Calculated properties

formula  system  method  remark  result
gaseous MoCl5(NMe3)  name: pentachloro(trimethylamine)molybdenum  G0W0@ωB97X-D3(BJ)//ωB97X-D3(BJ)  not checked against measurements  binding energy of occupied level 13 (counted from the highest, with levels of like energy grouped) 13.6 eV; binding energy of occupied level 14 (counted from the highest, with levels of like energy grouped) 13.6 eV; binding energy of occupied level 15 (counted from the highest, with levels of like energy grouped) 13.8 eV; binding energy of occupied level 16 (counted from the highest, with levels of like energy grouped) 13.9 eV; binding energy of occupied level 17 (counted from the highest, with levels of like energy grouped) 14.7 eV; binding energy of occupied level 18 (counted from the highest, with levels of like energy grouped) 14.9 eV
gaseous Mo(CO)4(PH3)  name: tetracarbonyl(phosphine)molybdenum  G0W0@ωB97X-D3(BJ)//ωB97X-D3(BJ)  not checked against measurements  binding energy of occupied level 13 (counted from the highest, with levels of like energy grouped) 18.4 eV; binding energy of occupied level 14 (counted from the highest, with levels of like energy grouped) 18.7 eV; binding energy of occupied level 15 (counted from the highest, with levels of like energy grouped) 21.8 eV; binding energy of occupied level 16 (counted from the highest, with levels of like energy grouped) 33.6 eV; binding energy of occupied level 17 (counted from the highest, with levels of like energy grouped) 34.3 eV